{"formula": "MgCd3S3Se", "sg": "P3m1", "case": "(11-20) facet, 10.4 Å film", "xc": "DFT-PBEsol", "E_vac − E_CBM [eV]": 4.17}
{"formula": "ScTi2N2", "sg": "Immm", "case": "(010) surface, 6.2 Å film", "xc": "MS1", "remark": "doubtful: it includes the strain energy of another functional's geometry", "surface energy σ [J m-2]": 1.76}
{"formula": "Sc4HfPd5", "sg": "P4/mmm", "case": "(110) facet, 9.2 Å film", "xc": "DFT-PBEsol", "work function [eV]": 3.66}
{"formula": "CrFe3Sb4", "sg": "P-3m1", "case": "(10-10) surface, 10.2 Å film", "xc": "DFT-HSE06", "remark": "doubtful: it includes the strain energy of another functional's geometry", "surface energy σ [J m-2]": 0.40}
{"formula": "Au9CuIn2", "sg": "P4/mmm", "case": "Ag_Au center (site 4 of 4), 1 in 18", "xc": "DFT-r2SCAN", "a-axis length [angstrom]": 4.127, "unit-cell parameter c [angstrom]": 12.42, "average of the 12 shortest interatomic distances from the doping site [angstrom]": 2.903, "volumetric strain based on volume per atom [%]": -0.017}
{"formula": "Ba8Mg", "sg": "I4/mmm", "xc": "TPSS", "remark": "doubtful: it includes the strain energy of another functional's geometry", "formation energy [eV atom⁻¹]": 0.03}
{"formula": "HfZr12Zn3", "sg": "P4/mmm", "case": "neutral Va_Zr center (site 2 of 5), 32-atom cell, from the pure elements", "xc": "optB88-vdW", "remark": "doubtful: it includes the strain energy of another functional's geometry", "E_form [eV]": 1.71}
{"formula": "LiCO2", "sg": "P21/c", "case": "neutral Va_C center, 32-atom cell", "xc": "DFT-PBEsol", "avg. 1NN radial relaxation around the defect (+ outward, − inward) [angstrom]": -0.638, "largest displacement magnitude among host-lattice atoms [angstrom]": 1.315}
{"formula": "zinc-blende MgSe", "case": "Ni_Mg center, 1 in 27", "xc": "PBEsol+SOC", "net μ_spin per cell [μ_B]": 1.993, "largest single-site spin moment (m_max) [μ_B]": 1.236, "maximum absolute local orbital moment [μ_B]": 0.179}
{"formula": "AgCu4AuSn2", "sg": "Amm2", "case": "neutral Sn_Cu center (site 1 of 2), 32-atom cell", "xc": "DFT-r2SCAN", "avg. 1NN radial relaxation around the defect (+ outward, − inward) [angstrom]": 0.092, "largest displacement magnitude among host-lattice atoms [angstrom]": 0.285}
{"formula": "Sc3Pt3CuGe2", "sg": "P-62m", "case": "(10-10) facet, 22.7 Å film", "xc": "r²SCAN+SOC", "remark": "doubtful: it includes the strain energy of another functional's geometry", "surface energy σ [J m-2]": 1.81}
{"formula": "AuAgCuIn", "sg": "P3m1", "case": "neutral Va_Ag center, 36-atom cell", "xc": "DFT-PBEsol", "density of states N(E) averaged over approximately E_F ± 0.4 eV [states/eV per atom]": 0.299}
{"formula": "MgCd3STe3", "sg": "P3m1", "xc": "DFT-HSE06", "electron band mass [m_0]": 0.14}
{"formula": "Cu3IrIn8", "sg": "Pm-3m", "xc": "DFT-PBEsol", "compression modulus [GPa]": 80}
{"formula": "Y3Pt2Si3", "sg": "Cmcm", "case": "As_Si center (9-fold site), 1 in 18", "xc": "DFT-r2SCAN", "density of states N(E) averaged over approximately E_F ± 0.4 eV [states/eV per atom]": 0.346}
{"formula": "Ga3P2As", "sg": "C2/m", "case": "neutral Va_Ga center (next to 1 Ga and 3 P), 36-atom cell", "xc": "RS-DDH", "remark": "doubtful", "theoretical largest eigenvalue gap in the neighborhood of the Fermi level [eV]": 0.354, "theoretical electronic gap between occupied and empty levels [eV]": 0.000}
{"formula": "ZrNbCu2Si4", "sg": "P4mm", "case": "Sc_Zr center, 1 in 4", "xc": "WC", "density of states N(E) averaged over approximately E_F ± 0.4 eV [states/eV per atom]": 0.258}
{"formula": "MnFe2Ni3", "sg": "C2/m", "case": "(100) facet, 11.1 Å film", "xc": "DFT (LDA)", "density of states N(E) averaged over approximately E_F ± 0.2 eV [states/eV per atom]": 1.312, "degree of spin polarisation around E_F [%]": -51.07, "largest single-site spin moment (m_max) [μ_B]": 3.130}
{"formula": "A15 V3Au", "sg": "Pm-3n", "case": "Li_Au center, 1 in 8", "xc": "DFT-r2SCAN", "substitution energy [eV]": 1.78}
{"formula": "Fe6GaAl", "sg": "P4/mmm", "case": "Pb_Al center, 1 in 4", "xc": "DFT-r2SCAN", "a-axis length [angstrom]": 3.672, "unit-cell parameter c [angstrom]": 7.362, "average of the 12 shortest interatomic distances from the doping site [angstrom]": 2.680, "volumetric strain based on volume per atom [%]": 2.733}
{"formula": "VMo2", "sg": "I4/mmm", "case": "(001) facet, 18.4 Å film", "xc": "rev-vdW-DF2", "density of states N(E) averaged over approximately E_F ± 0.2 eV [states/eV per atom]": 1.025}
{"formula": "TiMn2Al", "sg": "P4/mmm", "case": "neutral Va_Al center, 32-atom cell, from the pure elements", "xc": "DFT-PBEsol", "E_form [eV]": 3.97}
{"formula": "CsAuSe2S", "sg": "C2/c", "xc": "sX-LDA", "theoretical smallest valence-to-conduction band gap at the same k-point [eV]": 2.106}
{"formula": "BaAg2Al", "case": "(11-20)-oriented film, about 11 Å thick (on the ordered crystal's own axes)", "xc": "DFT-PBEsol", "theoretical bandgap energy [eV]": 0.00}